Calculated properties

r2SCAN ΔSCF on r2SCAN+rVV10 geometries predicts that a surface Ru atom (bonded to 6 Al and 4 Ru, and to 2 C of the adsorbate; 0.2 Å above the adsorbate-free surface's top heavy atom; one of 2 alike) beside intact adsorbed pyridine on bare RuAl (110) substrate (coverage 1.00 per nm²) (remark: its lab check passed, but had no case like this) has a Ru 3d5/2 relative binding energy (substrate line set to zero) of 0.26 eV, an initial-state component of the Ru 3d5/2 binding energy shift with respect to the substrate line of 0.29 eV and a screening component of the substrate-referenced ruthenium 3d5/2 binding-energy shift of -0.03 eV.